When C_i in zinc blende carborundum (net spin 0 μB at charge +2 and 1 μB at charge +1) is calculated with r2SCAN + one-dimensional multiphonon theory with HSE06 coupling (remark: the carrier changes its orbital on the way; such values missed their lab check badly, and real capture can be far faster), the hole capture cross-section σp at room temperature via direct multiphonon emission, defect charge q = +1 before capture is 5e-19 cm².
When a Li_i-Sr_Hf pair in monoclinic hafnium(IV) oxide (net spin 1 μB at charge 0 and 0 μB at charge -1, in a metastable form at charge -1) is calculated with HISS + one-dimensional multiphonon theory with HSE06 coupling (remark: one charge is never the lowest (negative U); the host also self-traps holes; near or past the s-wave limit, so it only shows fast capture; such values missed their lab check badly, and real capture can be far faster), the hole capture cross-section σp at room temperature via direct multiphonon emission, defect charge q = -1 before capture is 6.6e-14 cm².